{"compound": "Pb2HfNbO6", "space_group": "No. 107", "system": "Nb_Pb^{×} defect, supercell of 30 atoms", "method": "MVS", "DOS within ~0.4 eV of EF [states/eV per atom]": 0.292}
{"compound": "Na2CdTiO4", "space_group": "I-4", "system": "N substituting for O, 1 in 16", "method": "HSE06", "calculated widest gap in the density of states around EF [eV]": 2.434, "calculated electronic gap between occupied and empty levels [eV]": 2.434, "total spin moment per cell [μ_B]": 1, "largest atomic spin magnetic moment [μ_B]": 0.689}
{"compound": "Mn4Co3CuZn8", "space_group": "No. 69", "method": "PBEsol", "remark": "doubtful: the cell and its end members may not have kept one structure", "mixing enthalpy with respect to Pmmm MnCoZn2 and Pmmm MnCuZn2 [meV atom⁻¹]": 3.532}
{"compound": "Mg10LaPd2", "space_group": "No. 2", "method": "AM05", "DOS within ~0.4 eV of EF [states/eV per atom]": 0.513}
{"compound": "glaserite-type K3ScV2O8", "method": "HSE06", "calculated widest gap in the density of states around EF [eV]": 4.719, "calculated electronic gap between occupied and empty levels [eV]": 4.719}
{"compound": "CsGeO6I", "space_group": "No. 149", "system": "Li_i^{×} defect, supercell of 27 atoms", "method": "revPBE0", "calculated widest gap in the density of states around EF [eV]": 2.894, "calculated electronic gap between occupied and empty levels [eV]": 1.869, "total spin moment per cell [μ_B]": 1, "largest atomic spin magnetic moment [μ_B]": 0.137}
{"compound": "Ta5Nb2Co6", "space_group": "No. 166", "method": "r2SCAN", "DOS within ~0.4 eV of EF [states/eV per atom]": 0.972}
{"compound": "Sn5Ge7", "space_group": "No. 8", "system": "Tl_Sn defect (site 2 of 5), substitution level 1/10", "method": "r2SCAN", "length of lattice vector a [Å]": 22.20, "b lattice parameter [Å]": 4.250, "cell length c [Å]": 7.076, "mean dopant–neighbour distance over the 4 closest atoms [Å]": 2.720, "per-atom volume change ΔV/V0 [%]": 0.250}